We ran DFT (PBE) on In2GaAlO6 (#187) (-3% biaxial strain in the (0001) plane) and found that its out-of-plane strain ε⊥ for the (0001) orientation is 2.610 %.